c-BN, V_B-H_i associate, in the -1 charge state, C1 site symmetry (approximately C3v); PBEsol at r2SCAN's lattice; H-N bond distance at the defect site 1.060 Å; H···N distance from the defect H atom to the nearest acceptor it points toward 1.903 Å